DFT results

a-Ge33.33O66.67 (at.%), hydrogen in an interstitial position, average over sites, Fermi level at the valence band maximum, referenced to the H2 molecule | DFT (r2SCAN) (remark: the same calculation in HSE06 failed its lab check; a learned potential made the glass) | E_form for charge state +1 -2.67 eV | E_form for charge state 0 0.64 eV | E_form for charge state -1 3.65 eV